Computed values

Q: What does r2SCAN meta-GGA give for SiTi [Fm-3m] ((001) in-plane biaxial strain of -0.5%)?
A: The lowest optical phonon at the zone centre (negative if imaginary) is 396.0 cm⁻¹.

Task: estimate the MACE-MPA-0 (machine-learned potential) result for NiCoMn [P3m1].
Answer: lowest optical phonon at the zone centre (negative if imaginary) 85.59 cm⁻¹

Q: What does DFT (PBEsol) give for zinc-blende ZnS ((001) in-plane biaxial strain of +0.5%)?
A: The lowest optical phonon at the zone centre (negative if imaginary) is 279.0 cm⁻¹.

Task: estimate the DFT (PBE) result for HfSiC2 [P6_3mc] (in the TiSiC2 lattice).
Answer: lowest optical phonon at the zone centre (negative if imaginary) -44.90 cm⁻¹